Computed values

DD-RSH-CAM gives the point defect Kᵢ in YAG (Al₅O₁₂Y₃) in Ia3̄d (remark: this charge state isn't settled) a nearest-neighbor K-O distance (charge state -1) of 2.24 Å.

HSE06 gives the point defect K_Ge in α-quartz GeO₂ (remark: this charge state isn't settled) a nearest-neighbor K-O distance (charge state -3) of 2.52 Å and an off-center distance of the K dopant, charge state -3 of 0.30 Å.

DD-RSH-CAM gives the point defect K_Nb in ferroelectric LiNbO₃ in R3c a nearest-neighbor K-O distance (charge state -2) of 2.35 Å, an off-center distance of the K dopant, charge state -2 of 0.39 Å, a nearest-neighbor K-O distance (charge state -4) of 2.32 Å and an off-center distance of the K dopant, charge state -4 of 0.11 Å.